BaSr2O3 (P-3m1), (10-12) surface; the study of adsorption in HSE06 (starting from r2SCAN's structures); ΔE_F* (HSE06) 0.50 eV
Ruddlesden-Popper Al2La2SrO7(001) surface; the study of adsorption in HSE06 (starting from r2SCAN's structures); ΔE_F* (HSE06) 0.87 eV